Calculated properties

Q: What does binary-encounter-Bethe (BEB) theory on Hartree-Fock orbitals with an ωB97M-V threshold give for gaseous Ir(hfac)(cod) (name: (1,5-cyclooctadiene)(hexafluoroacetylacetonato)iridium) (remark: not checked against measurements; Hartree-Fock's electronic state may differ from DFT's)?
A: The total electron-impact ionization cross section at 8 eV is 0.0760 Å², the total electron-impact ionization cross section at 10 eV is 0.464 Å², the total electron-impact ionization cross section at 12 eV is 1.66 Å², the total electron-impact ionization cross section at 15 eV is 4.44 Å², the total electron-impact ionization cross section at 20 eV is 10.6 Å² and the total electron-impact ionization cross section at 30 eV is 22.5 Å².

Q: What does CCSD(T)-corrected RPA+rSE//r²SCAN+rVV10 give for H<sub>2</sub>S/Si(111):CH<sub>3</sub>, with each top-layer Si bonded to a single CH<sub>3</sub> (coverage 0.87 × 10¹⁴ cm⁻², molecular state) (remark: not checked against measurements)?
A: The adsorption energy (negative if bound) is -0.12 eV.

Q: What does ωB97M-V//ωB97X-D3(BJ) give for the gas-phase dissociation WO2(NEtMe)2⁻ → WO(NEtMe)2⁻ + O (remark: not checked against measurements)?
A: The dissociation energy at 0 K is 7.33 eV.

Q: What does transition-state theory on ωB97M-V//r²SCAN+rVV10 give for trichloro(cyclopentadienyl)hafnium adsorbed on a full inhibitor layer of acetic acid (bound by AcOH + OH* → C2H3O2* + H2O; 3.4 per nm²) on a-SiO<sub>2</sub> with a surface OH coverage of 4.1 per nm² (1.45 nm² supercell, gas pressure 10 Pa) (remark: not checked against measurements; one patch of a glass that a learned potential made; the slab has a lower form; with estimated vibrations)?
A: The log10 of the equilibrium fractional coverage by the intact molecule, ignoring reactions (250 °C) is -6.2.

Task: estimate the PBE0-D3(BJ) result for the gas-phase reaction MoO2Br → MoOBr + O (remark: not checked against measurements).
Answer: reaction enthalpy at 298 K 586.5 kJ/mol and reaction entropy at 298 K and 1 bar 142 J/(mol K)

Q: What does transition-state theory on r²SCAN+rVV10 give for Mg/Mo(110) (single adatom) (remark: this method missed its lab check on barriers)?
A: The rate per path of hopping in the easiest direction (25 °C) is 1.4e+09 s⁻¹, the rate per path of hopping in the easiest direction (100 °C) is 6.3e+09 s⁻¹, the rate per path of hopping in the easiest direction (250 °C) is 3.6e+10 s⁻¹ and the rate per path of hopping in the easiest direction (400 °C) is 9.5e+10 s⁻¹.

Q: What does ωB97M-V//ωB97X-D3(BJ) give for the gas-phase dissociative ionization e⁻ + BH2(PH3) → BH2 + PH3⁺ + 2 e⁻ (remark: not checked against measurements)?
A: The thermochemical threshold energy at 0 K is 11.33 eV.

Task: estimate the RPBE result for the Si vacancy on the Si-terminated B20-RhSi(110) surface (bulk-terminated, minimum-surface-energy termination) (remark: the same calculation in r2SCAN missed its lab check on pure metals' adatoms).
Answer: migration barrier (along [001]) 1.58 eV and activation energy of diffusion, formation plus migration (along [001], stoichiometric crystal at 300 °C) 2.12 eV

Task: estimate the HSE06 on r²SCAN geometries result for an O atom (bonded to 4 In; 3.81 Å from the defect) at interstitial H (charge -1; as H on metal; nearest metals In at 1.8 Å, In at 2.0 Å, In at 2.2 Å, In at 3.0 Å and In at 3.4 Å) in am-In<sub>2</sub>O<sub>3</sub> (remark: such values missed their lab check; a learned potential made the glass; usually not the lowest form at this charge; includes a lasting rearrangement of the glass).
Answer: quadrupole coupling C_Q of ¹⁷O -2.28 MHz

Task: estimate the HSE06 on r²SCAN geometries result for an In atom (neighbours O at 2.09, 2.11, 2.12, 2.19 and 2.24 Å; nearest metal Ga at 3.25 Å; 2.36 Å from the defect) at an O vacancy (charge +2; the missing O was bonded to 2 In, 1 Ga and 1 Zn; nearest metals Zn at 2.0 Å, Ga at 2.4 Å, In at 2.4 Å, In at 2.4 Å and Zn at 3.2 Å) in amorphous oxide with a metal composition of In:Ga:Zn = 2:1:2 (remark: such values missed their lab check, which had only other elements; a learned potential made the glass; includes a lasting rearrangement of the glass).
Answer: quadrupole coupling C_Q of ¹¹⁵In 241 MHz and field-gradient asymmetry η 0.27

Q: What does HSE06 on r²SCAN geometries give for the edge-type threading dislocation in SiC (P6<sub>3</sub>mc) (4H form, slip vector 1/3⟨11-20⟩ on (1-100), line sense along [0001], best core structure found by energy, cores of the dipole array 11 Å apart) (remark: this method missed its lab check)?
A: The highest filled level above the bulk valence band (over both cores, with a bulk gap of 3.14 eV) is 0.43 eV and the lowest empty level above the bulk valence band (over both cores, with a bulk gap of 3.14 eV) is 2.33 eV.

Task: estimate the PBEsol result for Nb/N co-substituted polar orthorhombic HfO<sub>2</sub>, Nb at 12.5% of the cation sublattice and N at 6.25% of the anion sublattice (stress-free cell, one SQS of composition Hf<sub>28</sub>Nb<sub>4</sub>O<sub>60</sub>N<sub>4</sub>, uniform +P to -P reversal, polar ↔ spacer layers) (remark: not checked against measurements).
Answer: switching barrier 97.8 meV per formula unit, energy of the reversed state relative to the start, with the dopants left in place 40.7 meV per formula unit and spontaneous polarization (half the charge switched along c) 56.0 μC/cm²